Calculations on GeH4 (C2/c, monoclinic) (at 2 gigapascals) with r²SCAN+D3(BJ) yield a unit cell dimension a of 7.844 Å, a unit-cell edge length b of 3.992 Å, a unit cell dimension c of 7.751 Å, a mass per unit volume of 2.458 g/cm3, a mean nearest-neighbour distance of 1.518 Å and a Ge-site bond length averaged over the 4 nearest neighbours of 1.518 Å. Calculations on HfVO4 (I-4m2, tetragonal) (in the unit cell of HfSnO4) with PBEsol yield a density of states within about 0.2 eV of the Fermi energy of 0.656 states/eV per atom, a spin polarisation in the vicinity of the Fermi level of 99.90 % and a maximum local spin moment of 0.903 Bohr magnetons. Calculations on Pb4SnSTe4 (R-3m, rhombohedral) with PET-OMAD-S (machine-learned potential) yield a mean atomic volume of 31 Å^3/atom. With PBEsol, we obtain for Sr2Ta2O7 (C2/m, monoclinic) an E_f of -3.0 eV/atom.